First-principles data

Task: estimate the SCAN result for HfTiSiGeO$_8$ [Imm2] (remark: doubtful: the cell and its end members may not have kept one structure).
Answer: mixing enthalpy with respect to Imm2 HfTiGe$_2$O$_8$ and Imm2 HfTiSi$_2$O$_8$ 2.830 meV per atom

Q: What does r²SCAN give for a titanium atom occupying a hafnium lattice site in HfZrCTe [P$\bar{3}$m1] (1 in 8)?
A: The electronic DOS in a window of about ±0.4 eV centered on the Fermi energy is 0.264 states/eV per atom.

Q: What does PET-OMat-S (machine-learned potential) give for Hf$_2$Zr$_4$CoIn$_2$ [Amm2]?
A: The mean atomic volume is 21 Å3/atom.

Q: What does HSE give for a (110) film of HfPdCu (about 7 Å thick, with Co for the outermost Cu)?
A: The computed energy band gap is 0.0 eV.

Task: estimate the HSE result for Sn2Zr3Se8 [C2/m].
Answer: formation energy -1.1 eV/atom

Task: estimate the r2SCAN+rVV10 result for the (100) surface of FePt2Ni [I-4m2] (5.6 Å film).
Answer: surface energy per unit area 2.6 J/m2

Task: estimate the GGA-PBEsol result for InGa$_3$PAs$_3$ [P1] (remark: doubtful: it relaxed to a cell whose proportions differ from the given one's by over 8%).
Answer: formation energy -0.3 eV/atom

Task: estimate the PBEsol+DMFT result for a neutral scandium-site vacancy in ScPd$_2$Ni [P4/mmm] (32-atom cell).
Answer: largest persistent d-electron local moment in the paramagnet 0.544 μ_B and largest instantaneous d-shell magnetic moment 1.024 μ_B

Task: estimate the HLE16 result for a KBiSe$_2$(11$\bar{2}$0) slab [R3m] (4.2 Å film).
Answer: conduction band minimum below the vacuum level 3.1 eV

Task: estimate the HSE result for neutral antisite thallium on the lutetium sublattice (8-fold site) in Lu$_5$Tl$_3$ [P6$_3$/mcm] (32-atom cell, Tl-rich) (remark: doubtful: it includes the strain energy of another functional's geometry).
Answer: energy of formation 0.6 eV

Task: estimate the GGA-PBEsol result for a Cd$_2$Hg$_2$STe$_3$(11$\bar{2}$0) slab [R3m] (4.5 Å film).
Answer: surface energy per unit area 0.2 J/m2

Q: What does r²SCAN give for Ba$_4$Ag$_3$Cu [Pmm2]?
A: The electronic DOS in a window of about ±0.4 eV centered on the Fermi energy is 0.735 states/eV per atom.